crystal	space group	method	net spin moment [μ_B/atom]
Cu-Au-Sn compound CuAuSn2	P-3m1	DFT (r2SCAN)	0.0